Computed values

formula & space group & case & functional & remark & result \\
\hline
Mg$_{4}$CdSe$_{5}$ & No. 156 & copper atom occupying a magnesium lattice site (Cu$_\text{Mg}$) & r²SCAN+rVV10, against HSE06's band edges & - & donor level below the CBM 2.46 eV; acceptor level position above E$_{v}$ 0.96 eV; trap depth of the deepest defect level, relative to the nearest band edge 0.96 eV \\
CeGeO4 & I41/a & - & HSE06 hybrid DFT & - & net spin moment 0.00 μB/atom \\
Sc6As2S & C2/m & - & r2SCAN meta-GGA & - & cell volume per atom 20.3 Å³/atom \\
CuPtSbS$_{2}$ & No. 36 & - & r2SCAN meta-GGA & - & bulk modulus B 105 GPa \\
Ag2HgGeTe2Se2 & C2 & - & r²SCAN+rVV10 & - & net spin moment 0.00 μB/atom \\
Cd$_{2}$Sn$_{2}$As$_{3}$P & No. 5 & - & HSE06 hybrid DFT & - & calculated minimum direct energy gap 0.51 eV \\
ScZr$_{7}$N$_{8}$ & No. 12 & - & r²SCAN+rVV10 & - & crystallographic density D$_{x}$ 6.94 g/cm³; formation energy with respect to competing phases 11 meV atom⁻¹; cohesive energy (E$_{coh}$) 7.34 eV/atom; DOS at the Fermi level 0.29 per eV per atom \\
CaCo2Ga3 & Cmcm & (100) surface & r2SCAN meta-GGA & on the CaGa side of (100), with the saddle 0.18 eV below the gas & DFT-r2SCAN reaction barrier for NH$_{3}$ dissociation starting from the free molecule and clean surface 0.00 eV \\
MnFe$_{2}$ & No. 63 & (131) surface & r2SCAN meta-GGA & - & r²SCAN ΔE$_{ads}$(O) -1.35 eV; r²SCAN ΔE$_{ads}$(N) -1.18 eV; difference in adsorption energies (N minus O) at the r²SCAN level 0.173 eV \\
In$_{4}$Se$_{5}$S & No. 12 & - & r²SCAN+rVV10 & - & net spin moment 0.00 μB/atom \\
Cu$_{2}$Nb$_{8}$O$_{21}$ & No. 12 & - & r2SCAN meta-GGA & - & enthalpy of formation -2.65 eV/atom \\
Mn$_{2}$Co$_{2}$GeSi & No. 26 & - & r2SCAN meta-GGA & - & bulk modulus B 164 GPa \\
Ag7ZnCr8Zr8S32 & Fmm2 & - & r2SCAN meta-GGA & - & cell volume per atom 20.4 Å³/atom \\
Sn$_{2}$Cu$_{2}$Ce & P4/nmm & - & r2SCAN meta-GGA & - & enthalpy of formation -0.44 eV/atom \\
Pb$_{4}$GeTeS$_{4}$ & No. 160 & - & r²SCAN+rVV10 & - & crystallographic density D$_{x}$ 7.26 g/cm³; formation energy with respect to competing phases 52 meV atom⁻¹; cohesive energy (E$_{coh}$) 3.63 eV/atom \\
SmTaB4 & P6/mmm & - & r²SCAN+rVV10 & - & modulus of rigidity 218 GPa; tensile modulus 497 GPa \\